Calculated properties

r2SCAN gives Sr₃Pd₄In₄ [Immm, No. 71] a shear modulus of 21.2 GPa, a Young's modulus of 57.4 GPa, a Poisson ratio of 0.36, a density of 7.24 g/cm³, a hydrostatic bulk modulus of 66.5 GPa and a universal anisotropy index of 2.2. r2SCAN gives CdZn₄O₅ [I4̄m2, No. 119] a shear modulus of 32.5 GPa, a Young's modulus of 90.6 GPa, a Poisson ratio of 0.39, a density of 5.99 g/cm³, a hydrostatic bulk modulus of 140 GPa and a universal anisotropy index of 1.6. r2SCAN predicts that Ba₂IrPdGe [P4/nmm, No. 129] has a shear modulus of 18.0 GPa, a Young's modulus of 47.6 GPa, a Poisson ratio of 0.32, a density of 7.35 g/cm³, a hydrostatic bulk modulus of 40.8 GPa and a universal anisotropy index of 3.5. r²SCAN+rVV10 predicts that YInSeS [R3m, No. 160] has a shear modulus of 18.6 GPa, a Young's modulus of 47.6 GPa, a Poisson ratio of 0.28, a density of 4.82 g/cm³, a hydrostatic bulk modulus of 35.3 GPa and a universal anisotropy index of 0.49.